DFT results

InScO3 (P3m1, No. 156) was studied in LDA (remark: doubtful), where its harmonic average of the effective mass of holes over crystal directions equals 1.259 mₑ.
PtNiSi4 (R-3m, No. 166) (pressurized to 2.5 GPa) was studied in PBEsol, where its density of electronic states g(E) within roughly 0.2 eV on either side of the Fermi level equals 0.317 states/eV per atom.